Computed values

Formula & Symmetry & Case & Functional & Result & observed \\
\hline
PtAuNiGa & P4/nmm, tetragonal & - & HISS & electronic density of states near the Fermi level (within about 0.2 eV) 0.281 states/eV per atom & - \\
CaNiO$_{2}$ & P4/mmm, tetragonal & 12 GPa & GGA-PBEsol & atomic volume 10.3 A^3/atom & - \\
Sc2MnRuCo4C2 & I4/mmm & - & PET-OMat-S (machine-learned potential) & G$_{Hill}$ 105.8 GPa; Hill Young's modulus E$_{H}$ 268.3 GPa; elastic stiffness coefficient c$_{11}$ 309.1 GPa; elastic stiffness coefficient c$_{12}$ 147.5 GPa; elastic stiffness coefficient c$_{13}$ 100.2 GPa; elastic stiffness coefficient c$_{33}$ 423.3 GPa & - \\
Ag7Cu & R-3m & - & r2SCAN meta-GGA & electronic density of states near the Fermi level (within about 0.2 eV) 0.260 states/eV per atom & - \\
MgRh$_{4}$CoGa$_{2}$ & P4/mmm, tetragonal & shear strain of +2.4% between the [001] and [110] directions & HSE06 hybrid DFT & theoretical band gap E$_{g}$ 0.00 eV & - \\
GeSe2 & C2/c & - & r2SCAN meta-GGA & crystal density 4.543 g/cm³; average nearest-neighbor distance ⟨d$_{NN}$⟩ 2.370 Å; length of lattice vector a 9.485 Å; b lattice parameter 16.91 Å; lattice parameter c 9.547 Å; angle β between the conventional lattice vectors a and c 118.3 ° & GeSe2 (amorphous): density = 4.22 g/cm³ \\
HfZrSnSe$_{6}$ & R3, rhombohedral & - & HSE06+D3 & theoretical band gap E$_{g}$ 0.80 eV & - \\
Y5ScSb6 & C2/m & +1.5% biaxial strain in the (001) plane & r2SCAN meta-GGA & longest Sc–X distance (X = first-shell neighbor) 3.035 Å; lattice strain Δd/d$_{0}$ of the (001) planes -1.361 % & - \\